ordered W0.75Mo0.25N in No. 31, v_Mo (q = 0) defect, 32-atom supercell, referenced to the pure elements; MS-B86bl (remark: doubtful: it includes the strain energy of another functional's geometry); formation energy -2.28 eV